First-principles data

Li3Al2GaO6 (space group Cm)
functional: DFT (PBEsol)
mean high-frequency relative permittivity: 3.317
mean long-wavelength refractive index: 1.821